DFT results

Crystal	Space group	System	Method	Surface energy γ [J/m^2]
MgNbTi2	P4/mmm, tetragonal	(110) face, film thickness 11.7 Å	r2SCAN+SOC	1.79
CaMnRuSi2	I-4m2	(100) surface, 7.9 Å film	r²SCAN	1.76
CrB-type GaLa	-	(100) face, film thickness 8.9 Å	PBEsol	1.08
AgGaIn2Sc4	R-3m, rhombohedral	(10-10) face, film thickness 7.0 Å	PBEsol	1.34